DFT results

Q: What does HSE06 on r2SCAN geometries give for a Ga atom (bonded to 4 O; 3.79 Å from the defect) at an O vacancy holding one H (charge -1; as H on metal; the missing O was bonded to 2 In and 1 Zn; nearest metals Zn at 1.4 Å, Ga at 1.5 Å, In at 2.4 Å, Zn at 2.9 Å and Zn at 3.5 Å) in amorphous InGaZnO4 quenched at 3 K/ps (remark: such values missed their lab check; a learned potential made the glass; metals trap two of the electrons, and in HSE06 such forms are almost never as stable as charge +1)?
A: The quadrupole coupling C_Q of ⁷¹Ga is 12.9 MHz.

Task: estimate the DFT-r2SCAN result for a Ga atom (bonded to 4 O; 2.71 Å from the defect) at interstitial H (charge +1; as a hydroxyl; nearest metals Ga at 2.4 Å, Ga at 2.5 Å, Ga at 2.6 Å, Ga at 2.7 Å and Ga at 3.2 Å) in glassy Ga2O3 (remark: such values missed their lab check; a learned potential made the glass; the sign means little, as η is near 1).
Answer: quadrupole coupling C_Q of ⁷¹Ga -10.8 MHz and field-gradient asymmetry η 0.94